reaction Rh(C2H4)2Cp(g) + 9 O2(g) → Rh(s) + 9 CO2(g) + 13/2 H2(g) by CCSD(T) with measured sublimation enthalpies → reaction enthalpy at 298 K -39.13 eV
reaction MoO2(acac)2(g) + CH3CH(CH3)OH(g) → Mo(s) + CH3C(CH3)O(g) + 4 CH3CHO(g) + 2 CO(g), acac: acetylacetonate by ωB97M(2) with measured sublimation enthalpies (remark: the same calculation in ωB97M-V missed its lab check) → reaction enthalpy at 298 K 4.40 eV
reaction Ru(cymene)(tmm)(g) + 2 CH3OH(g) → Ru(s) + 7 C2H4(g) + 2 CO(g), cymene: p-cymene, tmm: trimethylenemethane by ωB97M-V with measured sublimation enthalpies (remark: this method missed its lab check) → reaction enthalpy at 298 K 3.62 eV
overall reaction IrF6(g) + 3 CH3CH2OH(g) → Ir(s) + 3 CH3CHO(g) + 6 HF(g) by CCSD(T) with measured sublimation enthalpies → reaction enthalpy at 298 K -5.68 eV